DFT results

Compound & Space group & System & Functional & Result \\
\hline
Au$_{3}$Ni & Pm$\bar{3}$m & in the unit cell of Pt$_{3}$Ni & GGA-PBEsol & ⟨d$_{NN}$⟩ 2.704 Å; ⟨d$_{NN}$⟩ (Au site, 12-fold coordination) 2.704 Å \\
LaTaN$_{2}$F$_{2}$ & Cmc2$_{1}$ & sheared by +3.38% between the [001] and [010] axes & GGA-PBE & ⟨d$_{NN}$⟩ 2.094 Å; shortest La–neighbor distance in the first coordination shell 2.505 Å; d$_{max}$ from La to its first coordination shell 2.700 Å \\